DFT results

formula & space group & case & functional & result \\
\hline
Na2La2SbCl5 & I4/mmm, no. 139 & external pressure of 0.5 GPa & r2SCAN+D3(BJ) & lattice constant a 6.099 Å; lattice constant c 17.69 Å; density 3.143 g/cm³; mean distance to the nearest neighbour 2.870 Å; shortest distance from La to its first shell of neighbours 2.739 Å; longest distance from La to its first shell of neighbours 3.050 Å \\
C6F8O4 & P-1, no. 2 & uniaxial [100] strain of -1.5% & HSE06+D3 & lattice constant a 4.415 Å; lattice constant b 5.366 Å; lattice constant c 9.924 Å; density 2.158 g/cm³; mean distance to the nearest neighbour 1.301 Å; shortest distance from O to its first shell of neighbours 1.195 Å \\
CuZnS2O8 & C2/m & +2.25% biaxial strain in the (001) plane & HSE06 & lattice constant a 8.037 Å; lattice constant b 5.361 Å; lattice constant c 6.534 Å; density 3.790 g/cm³; mean distance to the nearest neighbour 1.552 Å; shortest distance from O to its first shell of neighbours 1.457 Å \\
Y3Ta2N5O2 & I4/mmm, no. 139 & external pressure of 5 GPa & HSE06 & lattice constant a 3.982 Å; lattice constant c 19.51 Å; density 7.846 g/cm³; mean distance to the nearest neighbour 2.097 Å; shortest distance from N to its first shell of neighbours 1.960 Å; longest distance from N to its first shell of neighbours 1.997 Å \\